## rhombohedral ordered AlP0.6As0.2Sb0.2 (R3m, rhombohedral), in the unit cell of Ga5P3AsSb
PBEsol results
calculated energy band gap: 0.00 eV

## GeSiC3 (R-3m)
HSE06 results
calculated energy band gap: 0.76 eV